Computed values

Crystal  Space group  Case  lab value  Theory  Remark  Result
monoclinic Bi4P3Se  Pm, monoclinic  -  -  PBEsol  -  lowest zone-centre optic mode frequency (negative when imaginary) 39.88 1/cm
ZrTiMoCo  P4mm  -  -  PBEsol  -  lowest zone-centre optic mode frequency (negative when imaginary) 112.2 1/cm
rhombohedral HgCdSTe  R3m, rhombohedral  +2% biaxial strain parallel to (0001), zero out-of-plane strain  -  PBEsol  -  lowest zone-centre optic mode frequency (negative when imaginary) 24.21 1/cm
rhombohedral KCuC2N2  R-3m, rhombohedral  -  KCuC2N2 (P21/c): refractive index = 1.705 (at 589 nm, middle principal value)  PBEsol  -  lowest zone-centre optic mode frequency (negative when imaginary) 53.97 1/cm; average high-frequency dielectric constant 2.413; long-wavelength refractive index n_∞ averaged over polarisation directions 1.553; linear birefringence (e-ray index minus o-ray index) 0.248
Be2Hf  P6/mmm  +0.75% uniaxial strain along [11-20]  -  r²SCAN  -  lowest zone-centre optic mode frequency (negative when imaginary) 374.5 1/cm
orthorhombic MnAu5  Amm2, orthorhombic  -  -  PET-OMat-S (machine-learned potential)  not the ground state  lowest zone-centre optic mode frequency (negative when imaginary) 41.68 1/cm
orthorhombic Hf2FeSi  Cmcm, orthorhombic  -  -  MACE-MPA-0 (machine-learned potential)  -  lowest zone-centre optic mode frequency (negative when imaginary) 53.05 1/cm
tetragonal Co2NiSn  P4/mmm, tetragonal  -  -  LDA  -  lowest zone-centre optic mode frequency (negative when imaginary) 130.1 1/cm
triclinic C6H6N2O2Te  P-1, triclinic  -  -  rVV10  -  lowest zone-centre optic mode frequency (negative when imaginary) 35.34 1/cm
triclinic C4H4GaI3N2  P-1, triclinic  pressure: 2 GPa  -  rVV10  -  lowest zone-centre optic mode frequency (negative when imaginary) 27.36 1/cm
cubic ScNiZnAl  F-43m, cubic  -  -  HSE06  -  lowest zone-centre optic mode frequency (negative when imaginary) 103.9 1/cm
triclinic Cd4ZnHgSe6  P1, triclinic  -  -  Stillinger-Weber (force field)  -  lowest zone-centre optic mode frequency (negative when imaginary) 67.85 1/cm
hexagonal CsHfBr3  P63/mmc, hexagonal  -  -  PBEsol  -  lowest zone-centre optic mode frequency (negative when imaginary) 14.16 1/cm
Li4RhO4  I4/m  -  -  PBEsol  -  lowest zone-centre optic mode frequency (negative when imaginary) 176.6 1/cm
tetragonal TaRh2Al  P4/mmm, tetragonal  -  -  PBEsol  -  lowest zone-centre optic mode frequency (negative when imaginary) 133.8 1/cm
tetragonal Ta3Cr4  I4/mmm, tetragonal  -  -  MACE-MPA-0 (machine-learned potential)  -  lowest zone-centre optic mode frequency (negative when imaginary) 59.81 1/cm
Pb8Te3SeH8  C2/m  -  -  PET-OMat-S (machine-learned potential)  -  lowest zone-centre optic mode frequency (negative when imaginary) -72.19 1/cm
ReFeAl  I4mm  -  -  SevenNet-l3i5 (machine-learned potential)  doubtful: it relaxed to a cell whose proportions differ from the given one's by over 8%  lowest zone-centre optic mode frequency (negative when imaginary) 149.9 1/cm
rhombohedral Sc2SbS  R-3m, rhombohedral  -  -  GAM  -  lowest zone-centre optic mode frequency (negative when imaginary) 133.2 1/cm
monoclinic C10H10Br4  P21/c, monoclinic  pressure: 4 GPa  -  rVV10  -  lowest zone-centre optic mode frequency (negative when imaginary) 38.56 1/cm
CoRhAl  P3m1  -  -  PET-OMat-S (machine-learned potential)  -  lowest zone-centre optic mode frequency (negative when imaginary) 74.64 1/cm
trigonal ScInAl2N4  P3m1, trigonal  -  -  PET-OMat-S (machine-learned potential)  -  lowest zone-centre optic mode frequency (negative when imaginary) 89.34 1/cm
tetragonal Hf2AuAs4  P-4m2, tetragonal  -  -  PET-MAD-S 1.6 (machine-learned potential)  -  lowest zone-centre optic mode frequency (negative when imaginary) 28.58 1/cm
Ba4AsS3  Pm-3m  -  -  PBEsol  -  lowest zone-centre optic mode frequency (negative when imaginary) 49.54 1/cm